AuBaBiSe₃ (space group P2₁/m), (010) facet, 4.2 Å film / HSE06 (remark: doubtful: it includes the strain energy of another functional's geometry) / surface energy: 0.33 J/m²
Mo₂Pd₃ (space group I4/mmm), (110) facet, 5.8 Å film / r2SCAN / surface energy: 2.37 J/m²
Pd3Ni2 (space group C2/c), (110) surface, 8.2 Å film / vdW-DF-C09 (remark: doubtful: it includes the strain energy of another functional's geometry) / surface energy: 2.38 J/m²
AlSe₈W₄ (space group F4̄3m), (001) facet, 5.1 Å film / r2SCAN / surface energy: 0.37 J/m²
Ru4Ir4Ni (space group I4/mmm), (001) surface, 7.5 Å film / PBEsol / surface energy: 3.31 J/m²
AlMnSi (space group I4mm), (110) facet, 4.2 Å film / vdW-DF-C09 (remark: doubtful: it includes the strain energy of another functional's geometry) / surface energy: 2.14 J/m²
BaClNSr (space group R3m), (112̄0) facet, 3.9 Å film / HSE12s (remark: doubtful: it includes the strain energy of another functional's geometry) / surface energy: 0.37 J/m²
Au₂CuZn₄ (space group R3̄m), (0001) facet, 13.6 Å film / r2SCAN / surface energy: 0.91 J/m²
Y3Pd2Sn3 (space group P-62m), (10-10) surface, 19.6 Å film / LDA (remark: doubtful: it includes the strain energy of another functional's geometry) / surface energy: 1.51 J/m²
B₂PSb (space group R3m), (112̄0) facet, 5.2 Å film / HSE06 (remark: doubtful: it includes the strain energy of another functional's geometry) / surface energy: 1.39 J/m²
LaN₂OTa (space group P2₁/m), (010) facet, 5.8 Å film / TM (remark: doubtful: it includes the strain energy of another functional's geometry) / surface energy: 1.20 J/m²
BiCa₂F (space group P2₁/c), (001) facet, 6.9 Å film / r²SCAN+SOC (remark: doubtful: it includes the strain energy of another functional's geometry) / surface energy: 0.44 J/m²
PtPd5GeSi2 (space group Amm2), (010) surface, 5.6 Å film / LDA (remark: doubtful: it includes the strain energy of another functional's geometry) / surface energy: 2.00 J/m²
Ga₄ScTa₂ (space group I4/mmm), (101) facet, 12.6 Å film / MACE-MPA-0 (machine-learned potential) / surface energy: 1.41 J/m²
La2ScZn (space group P4mm), (110) surface, 5.0 Å film / HSE06 (remark: doubtful: it includes the strain energy of another functional's geometry) / surface energy: 0.83 J/m²
AlLaZn (space group C2/m), (110) facet, 7.9 Å film / r²SCAN+SOC (remark: doubtful: it includes the strain energy of another functional's geometry) / surface energy: 1.37 J/m²